First-principles data

formula  symmetry  system  method  result
molybdenum mononitride  Pnma, no. 62  Br at a vacancy trap on the N sublattice, bromine with 6 Mo and 8 N in its coordination shell  r²SCAN  vibrational energy ħω of Br in the fixed host (lowest of three modes) 34 meV; vibrational energy ħω of Br in the fixed host (middle of three modes) 36 meV; vibrational energy ħω of Br in the fixed host (highest of three modes) 37 meV
wolfram  Pm-3n, no. 223  migration of the Br interstitial, highest-lying saddle configuration for diffusion in 3D, bromine neighboured by 5 W, host tungsten dislodged from lattice sites  r²SCAN  vibrational energy ħω of Br in the fixed host (lower of two modes across the path) 32 meV; vibrational energy ħω of Br in the fixed host (higher of two modes across the path) 51 meV